Calculated properties

* In2ScLaN4 (Cmmm, #65): PET-OMat-S (machine-learned potential) enthalpy of formation -0.62 eV/atom